ωB97M-V/SMD//B3LYP-D4 run on the first transition state in the aqueous cleavage of the Sn-O bond of Sn(CH3)(OH)2-OSn(OH)2CH3 (a cluster model of a tin-oxo resist) by oxalic acid, 3 further explicit waters, etchant at 1 mol/L, a path on which the metal first binds the new group; at this point: Sn-O forms finished: Wiberg bond index of the Sn–O bond to the leaving group = 0.44, IAO partial charge of the central Sn = 1.84 e, IAO charge on the leaving O = -0.82 e, Wiberg bond index of the forming Sn–O bond = 0.17
ωB97M-V/SMD//B3LYP-D4 run on TS1 (aqueous Sn–O cleavage by HF₂⁻, Sn(OH)₃-OSn(OH)₃ cluster model of SnO₂), 6 further explicit waters, etchant at 1 mol/L, a path on which the metal first binds the new group; at this point: Sn-F forms and H transfer finished: Wiberg bond index of the Sn–O bond to the leaving group = 0.39, IAO partial charge of the central Sn = 1.97 e, IAO charge on the leaving O = -0.84 e, Wiberg bond index of the forming Sn–F bond = 0.03
ωB97M-V/SMD//B3LYP-D4 run on the intermediate in the aqueous cleavage of the Sn-O bond of Sn(OH)-OSnOH (a cluster model of SnO) by H3PO4, 3 further explicit waters, etchant at 1 mol/L, a path on which the metal first binds the new group; at this point: with the bond whole and a new group other than water on the metal finished: Wiberg bond index of the Sn–O bond to the leaving group = 0.45, IAO partial charge of the central Sn = 1.14 e, IAO charge on the leaving O = -0.85 e
ωB97M-V/SMD//B3LYP-D4 run on first transition state in the aqueous cleavage of the Sn-O bond of Sn(OH)3-OSn(OH)3 (a cluster model of SnO2) by HO2⁻ (keeping its O-O bond), 3 further explicit waters, etchant at 1 mol/L, a path on which the metal first binds the new group; at this point: Sn-O forms finished: Wiberg bond index of the forming Sn–O bond = 0.07